Simulation summary

formula; theory; remark; static dielectric constant ε_0
amorphous B54Si46 oxynitride with 33% N; r²SCAN; a learned potential made the glass; 4.40